M-type LuTaO₄, hafnium at the lutetium position, 1 in 4
functional: DFT-PBEsol
substitution energy E_sub: 1.90 eV

Ti5NbAl2C4 (P3m1), neutral Al-on-Ti antisite (site 3 of 5), 48-atom cell
functional: HISS
electronic DOS in a window of about ±0.4 eV centered on the Fermi energy: 0.222 states/eV per atom

monoclinic Ga₅N₂As₃ (#5), neutral oxygen interstitial, 30-atom cell
functional: B1WC
calculated largest spacing between adjacent energy levels near the Fermi level: 1.367 eV
calculated E_gap (HOMO-LUMO): 1.367 eV

tetragonal Ru₂Ir₃Zn (#123), (110) face, 7.6 Å film
functional: r²SCAN+SOC
electronic DOS in a window of about ±0.2 eV centered on the Fermi energy: 1.063 states/eV per atom

PbO₂, (110) surface slab, about 9 Å thick
functional: DFT-HSE06
calculated bandgap energy: 1.42 eV

monoclinic TaVMo₂S₆Se₂ (#6)
functional: HSE06+D3(BJ)
net magnetic moment μ: 0.16 μ_B/atom

tetragonal BaPtSnGe₂ (#107)
functional: DFT-r2SCAN
cell parameter a: 4.727 angstrom
unit-cell edge length c: 10.51 angstrom

trigonal SnSi₃C₂Ge₂ (#156)
functional: DFT-PBEsol
lowest zone-center optical phonon frequency (negative if imaginary): 63.62 1/cm

monoclinic Cd₄Sn₃GeAs₈ (#5)
functional: DFT-PBEsol
mean atomic volume: 27.1 A^3/atom

Sr2Ca4La (P3m1), neutral Ca vacancy (next to 6 Ca and 6 Sr), 28-atom cell, from the pure elements
functional: DFT-PBEsol
energy of formation: 1.09 eV

tetragonal Co₄Cu (#87), (100) face, 8.2 Å film
functional: SevenNet-l3i5 (machine-learned potential)
surface formation energy: 2.22 J/m^2

orthorhombic CdSiN₂ (#33), oxygen at the nitrogen position (site 2 of 2), 1 in 16
functional: DFT-HSE06
calculated largest spacing between adjacent energy levels near the Fermi level: 2.260 eV
calculated E_gap (HOMO-LUMO): 0.000 eV